Task: estimate the r2SCAN+rVV10 on rescaled rev-vdW-DF2 geometries result for S penetration into Mo(111) (θ = 1.9 S atoms nm⁻², penetration from the preferred surface site to the preferred site 2.15–4.3 Å deep) (remark: not checked against measurements; the saddle leads to a state with a displaced host atom).
Answer: overall energy barrier without zero-point correction 6.99 eV

Q: What does rev-vdW-DF2//r2SCAN+rVV10 give for the ligand transfer F* + BCl3 → Cl* + BFCl2, which hands Cl to a top Ga atom (originally bonded to 3 F and 2 O) on fluorinated β-Ga2O3(010) with 11.6×10¹⁴ F/cm² (cell area 1.37 nm²) (remark: not checked against measurements; the ligand ends on another atom; the surface is metastable, as it has a lower form)?
A: The net reaction energy including product desorption, relative to the separated reactants is -0.89 eV.

Task: estimate the r2SCAN with semicore states result for a Zn atom (bonded to 4 O at 1.91 to 2.05 Å) in amorphous GaZnO_x (Ga/Zn = 1/1) (pristine, quenched model 7) (remark: such values missed their lab check; a learned potential made the glass).
Answer: nuclear quadrupole coupling constant C_Q of ⁶⁷Zn 17.4 MHz

Q: What does rev-vdW-DF2 give for the band of the antisymmetric C-H stretch of CH3 bonded to Al (4 modes per cell) at the reacting site after the step O-SiMe3* + AlMe3 → O-AlMe2* + SiMe4 (earlier: SiMe3(NMe2) binds at O-H and loses NMe2 as HNMe2) on surface-hydroxylated α-Al2O3(0001) with bridge-bonded OH at an areal density of 15.3 nm⁻² (simulation cell of 1.4 nm²) (remark: not checked against measurements; the product may have lower forms)?
A: The out-of-plane IR intensity per cell is 30 km/mol.